DFT results

SnGeGaSb₃S₈ (Pm) by PBE+D3(BJ) → N(E) within ~0.4 eV of EF 0.199 states/eV per atom
NbW₃Se₄Te₄ (Pm), strained +3% in shear between [010] and [100] by r2SCAN+rVV10 (remark: doubtful) → N(E) within ~0.4 eV of EF 0.297 states/eV per atom
TiNbAlC (P3̄m1), P3̄m1 configuration, 17% heteroatomic pairs by r²SCAN → N(E) within ~0.4 eV of EF 0.339 states/eV per atom, total energy minus that of the P3̄m1 configuration in which 0% of pairs are unlike -7.355 meV atom⁻¹
Mo₆PtAl (P4̄m2) by LAK → N(E) within ~0.4 eV of EF 0.692 states/eV per atom
PtCo2NiSi8 (R3m) by GGA-PBEsol → N(E) within ~0.4 eV of EF 0.231 states/eV per atom
ordered NiGe₀.₂₅Si₀.₇₅ (P2₁/m), in the Pt₄GeSi₃ lattice by GGA-PBEsol → N(E) within ~0.4 eV of EF 0.398 states/eV per atom
ordered Si₂.₅Ge₀.₅Sb₄ (Pm) by GGA-PBEsol → N(E) within ~0.4 eV of EF 0.323 states/eV per atom
KOs₂O₆ (Fd3̄m) by SCAN → N(E) within ~0.4 eV of EF 0.560 states/eV per atom
ScMn₄Al₈ (I4/mmm) by GGA-PBE → N(E) within ~0.4 eV of EF 0.671 states/eV per atom
CuIn₂Al₃O₈ (Cm), (001)-plane biaxial strain: +1.6% by LDA (remark: doubtful) → N(E) within ~0.4 eV of EF 0.106 states/eV per atom
MnFePtNi (Pmm2) by GGA-PBE (remark: doubtful) → N(E) within ~0.4 eV of EF 0.961 states/eV per atom, largest on-site spin moment 3.454 μ_B
Mo₇CrN₈ (P3m1) by WC (remark: doubtful: the average over energy may be far from the value at the Fermi level itself, and can even change the other way) → N(E) within ~0.4 eV of EF 0.436 states/eV per atom
Hg₃Cd₃STe₅ (Pmmm), pressure: 3 GPa by GGA-PBE → N(E) within ~0.4 eV of EF 0.359 states/eV per atom
TiNb2Mo3Co7 (R3m) by PW91 → N(E) within ~0.4 eV of EF 1.244 states/eV per atom, spin polarization near EF -3.49 %, largest on-site spin moment 0.839 μ_B
Mg₃PdAu₈ (P4̄m2) by GGA-PBEsol → N(E) within ~0.4 eV of EF 0.299 states/eV per atom
low-temperature monoclinic BaBiO₃ (P2₁/c) by GGA-PBEsol → N(E) within ~0.4 eV of EF 0.105 states/eV per atom
TaVN2 (P-6), -0.75% uniaxial strain along [1-100] by GGA-PBEsol (remark: doubtful) → N(E) within ~0.4 eV of EF 0.310 states/eV per atom
Hf₂ZrNbO₈ (Pmm2) by GGA-PBEsol (remark: doubtful) → N(E) within ~0.4 eV of EF 0.256 states/eV per atom
Co₁₀NiCu (P3m1), +1.6% biaxial strain parallel to (0001), zero out-of-plane strain by GGA-PBE (remark: doubtful) → N(E) within ~0.4 eV of EF 0.965 states/eV per atom, spin polarization near EF -63.75 %, strain energy Es 7.466 meV atom⁻¹
WMoS2Te2 (Pm), +1.6% uniaxial strain along [010], other dimensions held by PBE+D3(BJ) → N(E) within ~0.4 eV of EF 0.321 states/eV per atom, strain energy Es 2.309 meV atom⁻¹, applied uniaxial stress (σ > 0 for tension) 2.203 GPa
Ti₅Ge₃ (P6₃/mcm) by GGA-PBE → N(E) within ~0.4 eV of EF 0.738 states/eV per atom
MoFeB (Fmmm) by LDA → N(E) within ~0.4 eV of EF 0.822 states/eV per atom, largest on-site spin moment 1.472 μ_B
Ti₅Mo₂C₃N₄ (Cm), (001)-plane biaxial strain: +1.5% by GGA-PBEsol → N(E) within ~0.4 eV of EF 0.425 states/eV per atom, strain energy Es 7.370 meV atom⁻¹, average in-plane stress (tensile positive) 8.175 GPa
fcc Ti by PW91 → N(E) within ~0.4 eV of EF 1.634 states/eV per atom
LiAg₂Sn (Pm3̄m) by PW91 (remark: doubtful) → N(E) within ~0.4 eV of EF 0.219 states/eV per atom
Nb3VO8 (Cmmm), +1.2% uniaxial strain along [001] by r²SCAN → N(E) within ~0.4 eV of EF 0.292 states/eV per atom, spin polarization near EF 69.22 %, largest on-site spin moment 2.218 μ_B, strain energy Es 1.281 meV atom⁻¹, applied uniaxial stress (σ > 0 for tension) 3.138 GPa
rhombohedral Sb (R3̄m) by LDA+SOC (remark: doubtful) → N(E) within ~0.4 eV of EF 0.182 states/eV per atom
Ta₂Nb₅VN₈ (P3m1), pressure: 3 GPa by r²SCAN → N(E) within ~0.4 eV of EF 0.344 states/eV per atom
Mg₅Al (P2/m) by LDA (VWN) → N(E) within ~0.4 eV of EF 0.390 states/eV per atom
Ba₂Sr₂Sn₃Si₅ (Cm), (001)-plane biaxial strain: -3% by GGA-PBE → N(E) within ~0.4 eV of EF 0.248 states/eV per atom, strain energy Es 13.35 meV atom⁻¹, average in-plane stress (tensile positive) -2.289 GPa
Au2Co7Sn3 (P3m1) by WC → N(E) within ~0.4 eV of EF 1.115 states/eV per atom, spin polarization near EF -60.34 %, largest on-site spin moment 1.634 μ_B
Hf₂Al₃C₄ (P6₃/mmc) by r²SCAN → N(E) within ~0.4 eV of EF 0.094 states/eV per atom